| crystal | symmetry | system | lab value | functional | remark | result |
|---|---|---|---|---|---|---|
| Na2HgSnSe3S | P1 | - | - | DFT (PBEsol) | - | effective mass of electrons 0.21 m₀ |
| cubic CaBa3Se4 | No. 221 | - | - | OFR2 | - | harmonic mean of the directional hole effective masses 0.481 m₀ |
| monoclinic GaBaH5 | No. 4 | - | - | AK13 | - | calculated VBM–CBM gap 5.1 eV |
| trigonal AlGa7Te8 | No. 156 | on the lattice of Ga7AlSe8 | - | DFT-LDA | - | density of states within about 0.4 eV of the Fermi energy 0.064 states/eV per atom |
| tetragonal MnHf4 | No. 87 | on the lattice of Ta4Mn | - | DFT (PBEsol) | - | density of states within about 0.2 eV of the Fermi energy 0.927 states/eV per atom |
| trigonal AlGa3N3As | No. 156 | +3.6% shear strain between [1-100] and [11-20] | - | r2SCAN meta-GGA | - | average nearest-neighbor distance 2.005 angstrom; shortest N–neighbor distance in the first coordination shell 1.946 angstrom; maximum first-shell N–neighbour separation r_max 2.025 angstrom |
| tetragonal Sc4In2YLaTe4 | No. 107 | - | - | AM05 | - | density of states within about 0.4 eV of the Fermi energy 0.915 states/eV per atom |
| rhombohedral AlGa4P3Sb2 | No. 160 | - | - | DFT (PBEsol) | - | formation energy from the elements -0.2 eV per atom |
| rhombohedral NbKO3 | - | +1.5% uniaxial strain along [1-100], other dimensions held | - | PET-OMat-S (machine-learned potential) | - | strain energy Es 1.661 meV atom⁻¹; longitudinal stress in uniaxial tension (+) or compression (−) 2.554 GPa |
| orthorhombic Mg4SSeTe2 | No. 38 | - | - | HSE06 hybrid DFT | - | calculated VBM–CBM gap 2.7 eV |
| monoclinic Zr3Mg2O8 | No. 12 | - | - | DFT-LDA | - | calculated VBM–CBM gap 3.8 eV |
| monoclinic CdCaSr4O6 | No. 12 | - | - | HSE06 hybrid DFT | - | theoretical density 5.257 g/cm³; average nearest-neighbor distance 2.484 angstrom; lattice parameter along the a axis 18.35 angstrom; unit-cell edge length b 3.553 angstrom; unit cell dimension c 6.154 angstrom; lattice angle β of the conventional cell 109.4 deg |
| chalcopyrite ZnSiAs2 | - | - | - | DFT (PBEsol) | without LO-TO splitting | highest-frequency Γ mode without LO–TO splitting 390 1/cm |
| monoclinic Au3ScY2O6 | No. 12 | - | - | r2SCAN meta-GGA | without LO-TO splitting | highest-frequency Γ mode without LO–TO splitting 664 1/cm |
| tetragonal InCu2Mg3 | No. 123 | -0.75% biaxial strain in the (001) plane | - | HSE06 hybrid DFT | - | calculated VBM–CBM gap 0.0 eV |
| TaAl5 | Amm2 | - | - | SCAN | - | average volume per atom 16 Å^3/atom |
| trigonal MnGe2SeTe2 | No. 156 | - | - | rVV10 | not the ground state | average volume per atom 26 Å^3/atom |
| Ba2InAsO6 | Fm-3m | - | - | r2SCAN meta-GGA | without LO-TO splitting | highest-frequency Γ mode without LO–TO splitting 720 1/cm |
| rhombohedral ZnMgRbBO3Br2 | No. 146 | on the lattice of KMgZnBO3Br2 | - | HSE06 hybrid DFT | - | lowest zone-center optical phonon frequency (negative if imaginary) 31.46 1/cm |
| monoclinic Hg3Cd2STe4 | No. 8 | -2.4% uniaxial strain along [010] | - | DFT-LDA | - | strain energy Es 2.584 meV atom⁻¹; longitudinal stress in uniaxial tension (+) or compression (−) -1.087 GPa |
| trigonal TaSi4C5 | No. 156 | - | - | PET-OMat-S (machine-learned potential) | doubtful: the cell is unstable against strain in DFT | C44 83.98 GPa; Poisson's ratio (Voigt–Reuss–Hill average) 0.240; polycrystalline P-wave velocity 8.416 km/s; aggregate shear-wave velocity VS 4.920 km/s; Debye temperature from elastic constants 725.0 K |
| chalcopyrite CdSiAs2 | - | - | formation enthalpy = -74.5 kJ/mol | PBEsol+D3(BJ) | doubtful: it includes the strain energy of another functional's geometry | formation energy from the elements 0.0 eV per atom |
| tetragonal Ag5Fe4 | No. 139 | - | - | HSE06 hybrid DFT | doubtful: it relaxed to a cell whose proportions differ from the given one's by over 8% | density of states within about 0.2 eV of the Fermi energy 0.381 states/eV per atom; spin polarization near the Fermi level -33.97 %; maximum atom-resolved spin moment 3.305 Bohr magnetons |
| tetragonal AlNiRuTa | No. 99 | - | - | DFT (PBEsol) | - | density of states within about 0.2 eV of the Fermi energy 0.816 states/eV per atom; Fermi velocity averaged over the Fermi surface 3.495 10⁵ m/s; isotropic shear modulus μ (Hill approximation) 67.59 GPa; Young's modulus (Voigt–Reuss–Hill average) 183.2 GPa; C11 281.4 GPa; C12 150.8 GPa |
| hexagonal InScTe2 | No. 194 | - | - | DFT (PBEsol) | - | average volume per atom 29 Å^3/atom |
| tetragonal CuRuHfSi2 | No. 119 | - | - | MACE-MPA-0 (machine-learned potential) | - | lowest zone-center optical phonon frequency (negative if imaginary) 90.40 1/cm |
| rhombohedral TiSHI | No. 160 | - | - | HSE06+D3 | - | lowest zone-center optical phonon frequency (negative if imaginary) 137.8 1/cm |
| rhombohedral Zn3Mg2S2Se3 | No. 160 | - | - | DFT (PBEsol) | without LO-TO splitting | highest-frequency Γ mode without LO–TO splitting 374 1/cm |
| monoclinic Al5P3As2 | No. 8 | - | - | HSE06 hybrid DFT | - | formation energy from the elements -0.7 eV per atom |
| orthorhombic Al4YZn | No. 71 | - | - | DFT (PBEsol) | - | formation energy from the elements -0.2 eV per atom |
| orthorhombic Au2GeSSe2 | No. 36 | - | - | LC-ωPBE | doubtful: it relaxed to a cell whose proportions differ from the given one's by over 8% | calculated VBM–CBM gap 6.5 eV |
| orthorhombic Co4Eu2AsP3 | No. 38 | - | - | DFT (PBEsol) | - | magnetic moment 1.6 μ_B/atom |